Q: What does rev-vdW-DF2 give for a two-dimensional crystal of I4 Ni1 Pb1 (No. 12) (layer count 1)?
A: The formation energy from the elements is -0.5 eV per atom.

Task: estimate the DFT-LDA result for the (11-20) surface plane of ordered Ga0.2Al0.8As (No. 160) (8.1 Å slab).
Answer: ionization potential 5.4 eV

Task: estimate the PET-OMat-S (machine-learned potential) result for N3 V1 W2 (No. 38).
Answer: volume per atom 10 Å³/atom

Q: What does DFT-LDA give for the (010) surface plane of Ge1 Si4 Sn1 (No. 44) (8.1 Å thick hydrogen-passivated film)?
A: The ionization potential is 4.6 eV.

Task: estimate the HSE result for a two-dimensional crystal of ordered AlTe0.5Se0.5 (No. 160) (4-layer stack).
Answer: calculated band gap 1.7 eV

Q: What does PET-OMAD-S (machine-learned potential) give for the (100) surface plane of B2 V3 (No. 127) (8.5 Å slab)?
A: The E_surf is 4.0 J/m^2.

Q: What does r²SCAN+rVV10 give for a sheet of MgSn5O6 (Pmm2) (2 layers) (remark: doubtful)?
A: The electron affinity (EA) is 3.7 eV.

Q: What does rev-vdW-DF2 give for a neutral N vacancy (site 5 of 8) in ScB7N8 (Cm) (48-atom cell)?
A: The mean outward displacement of first-shell atoms from the defect site is 0.023 Å and the maximum atomic displacement in the host lattice is 0.871 Å.

Q: What does rev-vdW-DF2 give for a neutral Te monovacancy (V_Te) (site 7 of 7) in Bi3 Ge1 Sb1 Te7 (No. 156) (36-atom supercell)?
A: The calculated largest energy gap near the Fermi level is 0.409 eV and the calculated HOMO-LUMO gap is 0.409 eV.

Q: What does GGA-PBEsol give for Cu3 Pd1 Si2 Zr3 (No. 189)?
A: The mean density of states in a window of roughly ±0.4 eV centred on E_F is 0.497 states/eV per atom and the ΔH_mix relative to Zr3Cu4Si2 (P31m) and Zr3Pd4Si2 (P31m) is 21.79 meV per atom.

Task: estimate the PBE+rVV10L result for the (110) surface plane of ordered W0.5Mo0.5 (No. 67) (9.0 Å slab).
Answer: WF 4.2 eV

Q: What does PBE+D3(BJ) give for TiIrBr6 (C2)?
A: The a-axis length is 6.358 Å, the c-axis lattice parameter is 6.473 Å, the density ρ is 5.610 g/cm³, the average nearest-neighbour interatomic distance is 2.515 Å, the lattice parameter β (conventional cell) is 108.5 ° and the mean interlayer spacing ⟨d⟩ is 6.138 Å.

Q: What does r²SCAN give for a neutral Ga vacancy (site 5 of 6) in Ga2PAs (P3m1) (36-atom cell, from the pure elements) (remark: doubtful: it includes the strain energy of another functional's geometry)?
A: The E_f is 4.7 eV.

Q: What does GGA-PBEsol give for auricupride (AuCu3) (remark: doubtful)?
A: The average Fermi velocity is 8.245 10⁵ m/s.

Q: What does PET-MAD-S 1.6 (machine-learned potential) give for the (11-20) surface plane of ordered Cd0.5Hg0.5Te (No. 160) (9.4 Å slab)?
A: The E_surf is 0.2 J/m^2.

Task: estimate the r²SCAN result for a two-dimensional crystal of Se4 Sn1 Zr1 (No. 12) (layer count 1) (remark: doubtful: it includes the strain energy of another functional's geometry).
Answer: formation energy from the elements -0.9 eV per atom

Q: What does GGA-PBEsol give for a slab model of the (110) surface of Cl1 Cs1 (~14 Å thick)?
A: The ionization potential is 5.4 eV.

Q: What does GGA-PBEsol give for ordered Al0.5Ga0.5 (No. 123)?
A: The calculated band gap is 0.0 eV.

Q: What does WC give for Ni1 P1 (No. 61)?
A: The mean density of states in a window of roughly ±0.4 eV centred on E_F is 0.371 states/eV per atom.

Task: estimate the RPBE+D3 result for ordered BiSb0.25As0.75 (No. 160) (remark: doubtful: it includes the strain energy of another functional's geometry).
Answer: ΔH_mix relative to BiSb (R3m) and BiAs (R3m) 18.50 meV per atom

Q: What does HSE06@PBE give for the (10-10) surface of SnO2 (P3121) (7.6 Å film)?
A: The calculated band gap is 2.8 eV.
In the lab, bulk SnO2 (rutile, P42/mnm) shows a band gap of 3.5 eV.

Q: What does PBE+D3 give for the (10-10) surface plane of wurtzite InP (No. 186) (10.8 Å slab)?
A: The E_surf is 0.7 J/m^2.
Experimentally, InP (F-43m) has a surface energy of 0.86 J/m² ((110) face, fracture surface energy).

Task: estimate the GGA-PBEsol result for C1 Mo2 N1 Ta2 (No. 119).
Answer: bulk modulus K 283 GPa

Q: What does GGA-PBEsol give for Al substituting for Si (site 1 of 8) in Sn3Si4 (R3m) (12.5% Al)?
A: The a-axis length is 4.112 Å, the c-axis lattice parameter is 74.46 Å, the ⟨d⟩ from the doped site to its 4 NNs is 2.610 Å and the relative change in volume per atom is 1.079 %.